Simulation summary

clean Cu(111) surface, reaction AlHMe2 → AlHMe* + Me* (AlHMe2 = hydridodimethylaluminium) at a full inhibitor layer of butanethiol (bound by BuSH → C4H9S* + ½ H2; 6.1 per nm²), cell footprint 1.48 nm², gas pressure set to 10 Pa
functional: transition-state theory on optB88-vdW//r²SCAN+rVV10
remark: not checked against measurements; from a constrained structure, not a true saddle; the inhibitors move aside, over an unknown barrier; the product can fall back, so it assumes a further step that takes 1 s; the top may be a constrained point on the way into the layer; with estimated vibrations
log10 of the net rate per site in s⁻¹, ignoring competing reactions (150 °C): -21.4
log10 of the net rate per site in s⁻¹, ignoring competing reactions (250 °C): -19.6
log10 of the net rate per site in s⁻¹, ignoring competing reactions (350 °C): -18.4

amorphous HfO2 (6.7 OH per nm²) that has undergone O-H* + WF6 → O-WF5* + HF, reaction WF5* + H2 → WHF4* + HF, cell footprint 1.19 nm², gas pressure set to 10 Pa
functional: transition-state theory on r²SCAN+rVV10
remark: not checked against measurements; one patch of a glass that a learned potential made; the precursor's own reaction is doubtful
Arrhenius activation energy of the reaction from the adsorbed state (250 °C): 1.61 eV
log10 of the prefactor of the reaction from the adsorbed state in s⁻¹ (250 °C): 10.6
log10 of the rate constant of the reaction from the adsorbed state in s⁻¹ (250 °C): -5.0
log10 of the reverse rate constant in s⁻¹ (250 °C): 1.8
Arrhenius activation energy of desorption of the gaseous product (250 °C): 0.41 eV
log10 of the prefactor of desorption of the gaseous product in s⁻¹ (250 °C): 15.5

clean TiN (100) facet, tricarbonyl(cycloheptatriene)molybdenum adsorbed on a full inhibitor layer of trimethoxy(propyl)silane (bound by Si(nPr)(OMe)3 → SiC5H13O2* + CH3O*; 1.7 per nm²), A = 1.78 nm² per cell
functional: optB88-vdW//r²SCAN+rVV10
remark: not checked against measurements
molecular adsorption energy (negative if bound): -1.00 eV

OH-terminated amorphous SiO2 (4.1 OH nm⁻²), reaction O-H* + Ru(PhEt)(Et-chd) → O-Ru(PhEt)(Et-chd·H)* (Ru(PhEt)(Et-chd) = (1-ethyl-1,4-cyclohexadiene)(ethylbenzene)ruthenium) at a full inhibitor layer of trimethoxy(propyl)silane (bound by Si(nPr)(OMe)3 + H* → SiC5H13O2* + CH4O; 2.8 per nm²), cell footprint 1.45 nm², gas pressure set to 10 Pa
functional: transition-state theory on r²SCAN+rVV10
remark: not checked against measurements; a structure isn't fully relaxed; from a constrained structure, not a true saddle; one patch of a glass that a learned potential made; the slab has a lower form; with estimated vibrations
log10 of the rate constant of the reaction from the adsorbed state in s⁻¹ (250 °C): -46.4

clean Ru(0001) surface, reaction Hf(NMe2)4 → C8H23HfN4* + H* (by C-H scission; Hf(NMe2)4 = tetrakis(dimethylamido)hafnium) at a full inhibitor layer of 1,3-diisopropylimidazol-2-ylidene (bound by IiPr → C9H15N2* + ½ H2; 1.9 per nm²), cell footprint 1.57 nm², gas pressure set to 10 Pa
functional: transition-state theory on rev-vdW-DF2//r²SCAN+rVV10
remark: not checked against measurements; a product has no bond to the surface, and might desorb; assumes that the H is carried off; with estimated vibrations
log10 of the net rate per site in s⁻¹, ignoring competing reactions (150 °C): -14.7
log10 of the net rate per site in s⁻¹, ignoring competing reactions (250 °C): -13.2
log10 of the net rate per site in s⁻¹, ignoring competing reactions (350 °C): -12.1

bare W(110), reaction MoF6 → MoF6* (between the inhibitors) at a full inhibitor layer of ethanol (bound by EtOH → C2H5O* + ½ H2; 6.7 per nm²), 1.48 nm² cell, gas at 10 Pa
functional: transition-state theory on r²SCAN+rVV10
remark: not checked against measurements; from a constrained structure, not a true saddle; the adsorbed precursor is ionized, so this holds only at about one per cell; the top may be a constrained point on the way into the layer; with estimated vibrations
log10 of the prefactor of the reaction from the adsorbed state in s⁻¹ (400 °C): 12.3
log10 of the rate constant of the reaction from the adsorbed state in s⁻¹ (400 °C): 7.2

OH-terminated amorphous Al2O3 (7.2 OH nm⁻²), reaction [C6H6N]* + InMe3 → Me* + [C6H6N]InMe2 (InMe3 = trimethylindium) at a full inhibitor layer of aniline (bound by aniline + OH* → C6H6N* + H2O; 4.5 per nm²), A = 1.11 nm² per cell
functional: HSE06-D3(BJ)//r²SCAN+rVV10
remark: not checked against measurements; one patch of a glass that a learned potential made; the slab has a lower form
transition-state energy (relative to the separated reactants): 1.64 eV
activation barrier (from the adsorbed state): 2.18 eV
reaction energy (from the separated reactants to the adsorbed products): 1.49 eV
reaction energy (from the separated reactants to the separated products): 2.13 eV

a-Si3N4 slab terminated by NH2 (4.3 nm⁻²) and NH (4.3 nm⁻²), reaction [C6H12BO2]* + Ru(tmm)(CO)3 → [C6H12BO2]Ru(tmm)(CO)2* + CO (Ru(tmm)(CO)3 = tricarbonyl(trimethylenemethane)ruthenium) at a full inhibitor layer of pinacolborane (bound by HBpin + H* → BC6H12O2* + H2; 1.7 per nm²), A = 1.16 nm² per cell
functional: ωB97M-V//r²SCAN+rVV10
remark: not checked against measurements; its edge-sharing tetrahedra may be unusually reactive; one patch of a glass that a learned potential made; the slab has a lower form
transition-state energy (relative to the separated reactants): 1.23 eV
activation barrier (from the adsorbed state): 1.87 eV
reaction energy (from the separated reactants to the adsorbed products): 0.83 eV
reaction energy (from the separated reactants to the separated products): 0.84 eV